transition-state theory on optB88-vdW//r2SCAN+rVV10 gives the reaction RuO4 → RuO3* + O* at a full inhibitor layer of butanethiol (bound by BuSH → C4H9S* + ½ H2; 6.1 per nm²) on bare Cu(111) (1.48 nm² cell, gas at 10 Pa) (remark: not checked against measurements; from a constrained structure, not a true saddle; includes a rearrangement of the surface; the adsorbed precursor is ionized, so this holds only at about one per cell; the inhibitors move aside, over an unknown barrier; the top may be a constrained point on the way into the layer; the top of the way in, as none of the reaction's own was located; with estimated vibrations) a log10 of the net turnover frequency in s⁻¹ at 350 °C, neglecting competing reactions of -4.1.

transition-state theory on rev-vdW-DF2//r2SCAN+rVV10 predicts that the reaction MoOCl4 → MoOCl3* + Cl* on (0001) surface of ruthenium with all fcc hollow sites occupied by hydrogen atoms (1.01 nm² supercell, gas pressure 10 Pa) (remark: this method missed its lab check on sticking probabilities; another reaction may be faster; crowded by its periodic images; the adsorbed molecule is an ion; the product can fall back, so it assumes a further step that takes 1 s; the saddle may be that of another motion) has a log10 of the net turnover frequency in s⁻¹ at 150 °C, neglecting competing reactions of -11.0, a log10 of the net turnover frequency in s⁻¹ at 250 °C, neglecting competing reactions of -11.2, a log10 of the net turnover frequency in s⁻¹ at 350 °C, neglecting competing reactions of -11.3 and a log10 of the net turnover frequency in s⁻¹ at 450 °C, neglecting competing reactions of -11.4.